DFT results

Compound  Symmetry  Case  Functional  Remark  Zero phonon line (hole capture at charge -1) [eV]  Relaxation energy (hole capture at charge -1) [eV]  Mean phonon energy (hole capture at charge -1) [meV]  Lower bound on the Huang Rhys factor (hole capture at charge -1)  Classical barrier to nonradiative capture (hole capture at charge -1) [eV]  Emission peak if radiative (hole capture at charge -1) [eV]
1T-HfS2  P-3m1  Pd on Hf's site  DD-RSH-CAM  a lower state may be missing  1.21  0.66  26  25.3  0.11  0.55